DFT (PBEsol) gives the (100) Rb2NiBr5 surface (I4mm, no. 107) (7.4 Å thick film) an electron affinity of 5.43 eV.

rVV10 predicts that a P atom occupying a S lattice site (site 4 of 4) in MnSb2S4 (P-1, no. 2) (1-in-16 replacement) (remark: not the ground state) has a calculated gap between filled and empty levels of 0.000 eV.

SOGGA predicts that the (11-20) Co3PdNi2 surface (P3m1, no. 156) (6.3 Å thick film) has a magnetic moment of 1.19 μB per atom.

r2SCAN meta-GGA gives Fe3Ir3Co8 (Cmmm) a density of 12.06 g/cm³, a mean distance to the nearest neighbour of 2.488 Å, a lattice constant a of 3.622 Å, a lattice constant b of 25.55 Å, a lattice constant c of 3.619 Å and a mean distance from Ir to its 12 nearest neighbours of 2.615 Å.